Calculated properties

HSE06 hybrid DFT run on Si dangling bond (backed by three O) with added H near the interface of SiO2 on Si0.5Ge0.5(001) strained to Si, in the amorphous SiO2, 3.2 Å away from interface 2 (remark: one site in one model; a lower structure may be missing; this method missed its lab check) finished: binding energy (positive if bound) relative to interstitial H 5.4 Å into the amorphous SiO2 (Fermi level at the VBM of Si0.5Ge0.5) = 3.24 eV, binding energy (positive if bound) relative to interstitial H 5.4 Å into the amorphous SiO2 (Fermi level at mid-gap of Si0.5Ge0.5) = 3.61 eV, binding energy (positive if bound) relative to interstitial H 5.4 Å into the amorphous SiO2 (Fermi level at the CBM of Si0.5Ge0.5) = 3.49 eV
r2SCAN meta-GGA run on Si dangling bond (backed by three O) with added H near the interface of SiO2 on Si0.75Ge0.25(001) strained to Si, in the amorphous SiO2, 3.6 Å away from interface 2 (remark: one site in one model; a lower structure may be missing; the same calculation in HSE06 missed its lab check) finished: binding energy (positive if bound) relative to interstitial H 5.4 Å into the amorphous SiO2 (Fermi level at the VBM of Si0.75Ge0.25) = 3.56 eV, binding energy (positive if bound) relative to interstitial H 5.4 Å into the amorphous SiO2 (Fermi level at mid-gap of Si0.75Ge0.25) = 3.83 eV, binding energy (positive if bound) relative to interstitial H 5.4 Å into the amorphous SiO2 (Fermi level at the CBM of Si0.75Ge0.25) = 3.54 eV